DFT results

Task: estimate the RPBE+D3 result for the (001) facet of rock-salt MgS (7.8 Å film).
Answer: electron affinity 2.53 eV

Q: What does PBEsol give for the (10$\bar{1}$0) facet of AlN (8.1 Å film)?
A: The electron affinity is 3.16 eV.
In experiments on AlN (wurtzite, P63mc), the electron affinity is 1.9 eV (298 K).

Task: estimate the PBE result for the (001) facet of TiSi$_{2}$O$_{6}$ in C2/c (5.0 Å film).
Answer: electron affinity 6.71 eV

Q: What does HSE06@PBE give for the (100) facet of ZrO$_{2}$ in Pca2$_{1}$ (7.9 Å film) (remark: doubtful: the cells may differ in a second way, such as a distortion that only some of them made, so their differences needn't come from the stated change)?
A: The electron affinity is 3.04 eV.
As measured, ZrO2 (phase not stated) has an electron affinity of 2.5 eV.

Q: What does HSEsol give for the (110) facet of AgNaO in F$\bar{4}$3m (6.0 Å film)?
A: The electron affinity is 3.16 eV.

Task: estimate the PBE+D3 result for the (110) facet of CdO in F$\bar{4}$3m (7.3 Å film).
Answer: electron affinity 4.84 eV

Task: estimate the LDA result for the (11$\bar{2}$0) facet of AlInPAs in R3m (8.1 Å film).
Answer: electron affinity 4.32 eV

Task: estimate the PBE+D3(BJ) result for the (110) surface of zinc-blende GaN in F-43m (4.8 Å film).
Answer: electron affinity 4.33 eV
As measured, GaN (P63mc) has an electron affinity of 4.1 eV (n-type).

Task: estimate the HSE06 result for a free-standing 2D crystal of Hf$_{3}$S$_{5}$Te.
Answer: electron affinity 4.76 eV

Q: What does rev-vdW-DF2 give for a free-standing 2D crystal of BSb in Fmm2 (3 layers) (remark: doubtful: the cells may differ in a second way, such as a distortion that only some of them made, so their differences needn't come from the stated change)?
A: The electron affinity is 4.85 eV.

Task: estimate the PBE+D3(BJ) result for a free-standing 2D crystal of WTeS in C2/m (2 layers).
Answer: electron affinity 3.67 eV

Q: What does PBE give for the (010) facet of AuLi$_{3}$S$_{2}$ in Ibam (11.2 Å film)?
A: The electron affinity is 1.99 eV.

Q: What does HSE06@PBE give for a free-standing 2D crystal of ordered MoS$_{1.5}$Se$_{0.5}$ in Pmn2$_{1}$ (1 layer) (remark: doubtful)?
A: The electron affinity is 3.82 eV.

Task: estimate the HSE06@PBE result for the (0001) facet of SnO$_{2}$ in P3$_{1}$21 (8.3 Å film).
Answer: electron affinity 5.38 eV
Experiment gives SnO2 (rutile, P42/mnm) an electron affinity of 4.5 eV (approximate, from conduction band minimum versus vacuum).

Task: estimate the r2SCAN result for the (10$\bar{1}$0) facet of wurtzite ZnS in P6$_{3}$mc (6.6 Å film).
Answer: electron affinity 3.30 eV
Measurements on ZnS (zincblende, F-43m) find an electron affinity of 3.9 eV.

Q: What does PBE give for the (001) surface of ZnSeO4 in P2/c (9.6 Å film) (remark: doubtful: the cells may differ in a second way, such as a distortion that only some of them made, so their differences needn't come from the stated change)?
A: The electron affinity is 5.46 eV.

Task: estimate the HSE06@PBE result for the (001) facet of guanajuatite (Bi$_{2}$Se$_{3}$) (17.1 Å film).
Answer: electron affinity 4.15 eV

Task: estimate the LDA result for an ultrathin sheet of ReS4V.
Answer: electron affinity 4.49 eV

Q: What does PBE give for the (110) facet of chalcopyrite SnZnP$_{2}$ (8.0 Å film)?
A: The electron affinity is 4.32 eV.
When SnZnP2 (chalcopyrite, I-42d) is measured, the electron affinity is 4.25 eV.

Q: What does r2SCAN give for the (110) facet of antifluorite Mg$_{2}$Si (9.0 Å film)?
A: The electron affinity is 3.22 eV.

Q: What does LDA give for a free-standing 2D crystal of ZrHfS$_{2}$Se$_{2}$ in Cm (1 layer) (remark: doubtful)?
A: The electron affinity is 5.44 eV.

Task: estimate the PBE+D3 result for the (11$\bar{2}$0) facet of greenockite (CdS) (10.3 Å film).
Answer: electron affinity 4.15 eV
Experimentally, CdS (P63mc) has an electron affinity of 4.5 eV (n-type).

Task: estimate the PBE result for the (100) facet of AlGa$_{4}$P$_{2}$As$_{3}$ in I$\bar{4}$m2 (3.9 Å film).
Answer: electron affinity 3.72 eV

Q: What does r2SCAN+rVV10 give for a sheet of BiSbTe3 in R3m (1 layer) (remark: doubtful)?
A: The electron affinity is 4.16 eV.